Calculations on the reaction Ir(EtCp)(chd)* → Ir(chd)* + (EtCp)* on Ir(211) precovered with 5.5 H per nm² (1.82 nm² cell, chd: 1,3-cyclohexadiene) with optB88-vdW//rev-vdW-DF2 (remark: the same calculation in rev-vdW-DF2 missed its lab check on clean surfaces' barriers) yield an energy of the activated complex relative to the reactant in the gas phase of -3.25 eV and a ΔE_TS relative to the clean surface (gas-phase reference for both) of 1.48 eV.

With optB88-vdW//rev-vdW-DF2, we obtain for the reaction Ru(acac)3* → Ru(CH3C(O)CHC(CH2)O)(acac)2* + H* on Ru(10-15) predosed with 4.1 CH3 per nm² (1.69 nm² cell, acac: acetylacetonate) (remark: the same calculation in rev-vdW-DF2 missed its lab check on clean surfaces' barriers; any barrier to entering the layer is left out) an energy of the activated complex relative to the reactant in the gas phase of -2.39 eV.

With RPBE//rev-vdW-DF2, we obtain for the reaction Mo((CH3)3CN)2Cl2* → Mo((CH3)3CN)Cl2* + (CH3)3CN* on Mo(110) precovered with 24.0 B per nm² (1.75 nm² cell) (remark: the barrier may be far too high, as the path may not begin at the reactant's lowest pose; the search may have missed a lower arrangement of the layer) an energy of the activated complex relative to the reactant in the gas phase of 1.09 eV.

With RPBE//rev-vdW-DF2, we obtain for *Si2H6 → *SiH3SiH2 + *H on Rh(211) predosed with chlorine to 5.6 atoms nm⁻² (surface cell area 1.07 nm²) (remark: the saddle has no imaginary mode on a rigid slab; the saddle is mainly another motion than the bond's breaking) an energy of the activated complex relative to the reactant in the gas phase of 0.48 eV.

Calculations on the reaction Si2Cl6* → SiCl2SiCl3* + Cl* on Si-terminated IrSi(011) (axes b < a < c) precovered with 7.6 Cl per nm² (surface cell area 1.57 nm²) with RPBE//rev-vdW-DF2 (remark: the layer rearranges into a higher form than its reference, and a lower one may exist) yield an energy of the activated complex relative to the reactant in the gas phase of 4.77 eV and a ΔE_TS relative to the clean surface (gas-phase reference for both) of 3.26 eV.